Calculated properties

We ran HSE06 on r²SCAN geometries on an O atom (bonded to 4 In at 2.16 to 2.41 Å) in amorphous InGaZnO4 of low density (5.53 g/cm³) (defect-free, quenched sample 2) (remark: such values missed their lab check; a learned potential made the glass) and found that its ¹⁷O C_Q is -1.86 MHz.